Ba2B4Se13 (P2_1/c), Cl incorporated on the Se sublattice (Cl_Se), at (0.46, 0.23, 0.94) on a 4e lattice site by r2SCAN with HSE06 band edges → zero phonon line (electron capture at charge 0) 1.37 eV, relaxation energy (electron capture at charge 0) 0.81 eV, mean phonon energy (electron capture at charge 0) 25 meV, lower bound on the Huang Rhys factor (electron capture at charge 0) 32.9, classical barrier to nonradiative capture (electron capture at charge 0) 0.10 eV, emission peak if radiative (electron capture at charge 0) 0.56 eV
Ba6In5N (R-3c), neutral Ba-site vacancy (V_Ba), under barium-rich conditions by DFT-r2SCAN → formation energy 1.62 eV
tetragonal Mn3Ge(112) slab, terminated by Mn3Ge over Mn3Ge by DFT-r2SCAN → work function 4.40 eV
Ca4Sb2S(101) slab (I-42d), terminated by a half-occupied layer of Sb over Ca, from the bulk band edges by r2SCAN+rVV10 → electron affinity 2.42 eV